Calculated properties

LAK on r²SCAN geometries predicts that the O atom (of those within 4 Å) whose 1s level changes most at an O vacancy (charge +2) in low-density amorphous structure of InGaZnO4 at 5.53 grams per cubic centimetre (remark: such values missed their lab check; a learned potential made the glass; some sites include a lasting rearrangement of the glass) has a ¹⁷O C_Q magnitude (mean of 33 sites) of 3.90 MHz, a min abs(C_Q) of ¹⁷O over 33 sites of 1.59 MHz, a max abs(C_Q) of ¹⁷O over 33 sites of 6.59 MHz, a 1σ scatter of absolute ¹⁷O C_Q values over 33 sites of 1.42 MHz and an absolute value of C_Q(¹⁷O), averaged over the 3 sites with 1 Ga + 3 Zn coordination of 2.25 MHz.